Simulation summary

InAlBN3 [Cm, no. 8], Si replacing N (Si_N) (site 1 of 6), 16.7% Si doping
functional: DFT-PBEsol
cell parameter a: 13.66 Å
cell length b: 2.849 Å
c lattice constant: 8.763 Å
mean dopant–neighbour distance over the 4 closest atoms: 2.472 Å
volumetric strain based on volume per atom: 15.39 %

YSc2InN4 [C2/m, no. 12]
functional: DFT-PBE
cell parameter a: 10.96 Å
cell length b: 3.308 Å
c lattice constant: 5.678 Å
crystallographic density Dx: 5.723 g/cc
mean distance to the closest neighbouring atom: 2.292 Å
average nearest-neighbor distance around In (CN = 6): 2.387 Å

InAl2N3 [Cm, no. 8], Co replacing Al (Co_Al) (site 4 of 4), substitution level 1/12
functional: DFT-PBE
cell parameter a: 12.11 Å
cell length b: 3.261 Å
c lattice constant: 7.722 Å
mean dopant–neighbour distance over the 4 closest atoms: 1.987 Å
volumetric strain based on volume per atom: 0.377 %

Al4P3As [Pm, no. 6], Ge replacing Al (Ge_Al) (site 5 of 8), 12.5% Ge doping
functional: DFT-PBEsol
cell parameter a: 9.548 Å
cell length b: 3.917 Å
c lattice constant: 9.572 Å
mean dopant–neighbour distance over the 4 closest atoms: 2.413 Å
volumetric strain based on volume per atom: 0.038 %

In4Ga3P6As [Cm], Ge substituting for P (site 5 of 6), 1 in 12
functional: DFT-r2SCAN
cell parameter a: 17.85 Å
cell length b: 4.067 Å
c lattice constant: 9.954 Å
mean dopant–neighbour distance over the 4 closest atoms: 2.521 Å
volumetric strain based on volume per atom: 0.865 %

AgCu2Sn [Pmn21, no. 31]
functional: DFT-PBEsol
cell parameter a: 4.438 Å
cell length b: 5.024 Å
c lattice constant: 5.514 Å
crystallographic density Dx: 9.554 g/cc
mean distance to the closest neighbouring atom: 2.706 Å
smallest interatomic separation: 2.685 Å

Cd2Zn2S3Se [Pm], Sb substituting for S (site 2 of 3), 8.33% Sb
functional: DFT-r2SCAN
cell parameter a: 7.032 Å
cell length b: 4.062 Å
c lattice constant: 7.085 Å
mean dopant–neighbour distance over the 4 closest atoms: 2.646 Å
volumetric strain based on volume per atom: 2.106 %

C [Fd-3m, no. 227], substitutional B dopant (B_C), substitution level 1/32
functional: DFT-PBE
cell parameter a: 3.582 Å
mean dopant–neighbour distance over the 4 closest atoms: 1.595 Å
volumetric strain based on volume per atom: 0.948 %